Simulation summary

vapor-phase ligand metathesis of NbHF₄ with SiH₄ giving NbH₂F₃ and SiH₃F by ωB97X-D3(BJ) → Nb-F distance (reacting bond in the first reactant) 1.86 Å, Nb-F Mayer bond order (reacting bond in the first reactant) 0.95, Hirshfeld charge on the Nb in the first reactant 1.05 e, Si-H distance (reacting bond in the second reactant) 1.48 Å, Si-H Mayer bond order (reacting bond in the second reactant) 0.96, Hirshfeld charge on the Si in the second reactant 0.29 e